amorphous Si95P5 oxide / r2SCAN+rVV10 (remark: a learned potential made the glass; this method failed its lab check; its conductivities tend to be low) / κ<sub>AF</sub> at 600 K 1.09 W/mK